First-principles data

formula; space group; system; functional; remark; ΔE_sub [eV]
beta-MoGe2; I4/mmm; Sr substituting for Mo, 1 in 9; DFT-PBEsol; -; 3.00
TiN3Cl3; No. 2; substitutional Te impurity at the Cl site (site 2 of 3), 1 in 12; PET-OMat-S+D3(BJ) (machine-learned potential); -; 3.28
Rb2ZnP2Se6; P-1; Sb substituting for Se (site 5 of 6), 1 in 24; DFT-HSE06; doubtful: it includes the strain energy of another functional's geometry; 1.84
Al3NP2; No. 44; substitutional Ge impurity at the N site, 1 in 9; optB86b-vdW; doubtful: it includes the strain energy of another functional's geometry; 4.07